Computed values

* junction between Ga0.3125In0.6875As and In0.8125Al0.1875As0.75P0.25 on a (001) InP substrate: HSE06 + spin-orbit coupling ΔEc (second layer relative to the first layer) 0.312 eV, ΔEv (first layer relative to the second layer) 0.197 eV, calculated band gap Eg of the first layer 0.477 eV, calculated band gap Eg of the second layer 0.986 eV
* junction between Ge0.28125Si0.71875 and Ge on a (001) Ge substrate: HSE06 + spin-orbit coupling ΔEc (second layer relative to the first layer) 0.546 eV, ΔEv (first layer relative to the second layer) -0.386 eV, calculated band gap Eg of the first layer 0.556 eV, calculated band gap Eg of the second layer 0.716 eV